Calculations on the (001) face of NaFeGe<sub>2</sub>O<sub>6</sub> (#15) (film 5.3 angstroms in thickness) with PBEsol+DMFT (remark: not the ground state) yield a largest lasting moment of a d shell in the paramagnet of 4.724 μB and a largest instantaneous moment of a d shell of 4.750 μB.